formula & system & method & remark & result \\
\hline
a-In-Ga-O (cation ratio In:Ga = 1:5) & Ga atom (bonded to 4 O at 1.82 to 1.94 Å), defect-free, quenched sample 4 & HSE06 on r2SCAN geometries & such values missed their lab check; a learned potential made the glass & quadrupole coupling C_Q of ⁷¹Ga 17.8 MHz \\
amorphous Ga-Zn oxide (Ga:Zn = 5:1) & Ga atom (bonded to 4 O; 3.33 Å from the defect) at an O vacancy (charge +2; the missing O was bonded to 3 Ga; nearest metals Ga at 2.0 Å, Ga at 2.1 Å, Ga at 2.7 Å, Ga at 2.9 Å and Ga at 3.3 Å) & HSE06 on r2SCAN geometries & such values missed their lab check; a learned potential made the glass; includes a lasting rearrangement of the glass & quadrupole coupling C_Q of ⁷¹Ga 17.4 MHz \\
amorphous Ga2O3 & Ga atom (bonded to 4 O; to 5 O without the defect; 3.45 Å from the defect) at interstitial H (charge -1; as a hydroxyl; nearest metals Ga at 2.4 Å, Ga at 2.5 Å, Ga at 2.8 Å, Ga at 3.0 Å and Ga at 3.0 Å) & DFT-r2SCAN & such values missed their lab check; a learned potential made the glass; metals trap two of the electrons; includes a lasting rearrangement of the glass & quadrupole coupling C_Q of ⁷¹Ga 21.8 MHz; field-gradient asymmetry η 0.34 \\
amorphous Ga-Zn oxide (Ga:Zn = 1:1) & Ga atom (bonded to 4 O; 2.85 Å from the defect) at an O vacancy holding one H (charge +1; as H on metal; the missing O was bonded to 2 Ga and 1 Zn; nearest metals Ga at 1.8 Å, Zn at 2.1 Å, Ga at 2.8 Å, Zn at 2.9 Å and Ga at 3.2 Å) & LAK on r2SCAN geometries & such values missed their lab check; a learned potential made the glass; the sign means little, as η is near 1 & quadrupole coupling C_Q of ⁷¹Ga -25.4 MHz \\
amorphous In-Ga oxide (In:Ga = 1:2) & Ga atom (bonded to 4 O; 3.15 Å from the defect) at interstitial H (charge -1; as H on metal; nearest metals Ga at 1.8 Å, In at 2.0 Å, In at 2.7 Å, Ga at 3.2 Å and In at 3.4 Å) & DFT-r2SCAN & such values missed their lab check; a learned potential made the glass; usually not the lowest form at this charge & quadrupole coupling C_Q of ⁷¹Ga 24.8 MHz; field-gradient asymmetry η 0.54 \\
amorphous InGaZnO_x (In/Ga/Zn molar ratio 1/4/1) & Ga atom (bonded to 4 O; 2.57 Å from the defect) at interstitial H (charge +1; as a hydroxyl; nearest metals Ga at 2.4 Å, Ga at 2.6 Å, In at 2.6 Å, Zn at 2.8 Å and In at 3.3 Å) & LAK on r2SCAN geometries & such values missed their lab check; a learned potential made the glass; includes a lasting rearrangement of the glass & quadrupole coupling C_Q of ⁷¹Ga -13.1 MHz \\
amorphous Ga-Zn oxide (Ga:Zn = 2:1) & Ga atom (bonded to 5 O; to 4 O without the defect; 2.34 Å from the defect) at an O vacancy (charge +2; the missing O was bonded to 2 Ga and 1 Zn; nearest metals Ga at 2.3 Å, Ga at 2.5 Å, Ga at 2.6 Å, Zn at 3.1 Å and Ga at 3.4 Å) & DFT-r2SCAN & such values missed their lab check; a learned potential made the glass & quadrupole coupling C_Q of ⁷¹Ga -24.3 MHz; field-gradient asymmetry η 0.83 \\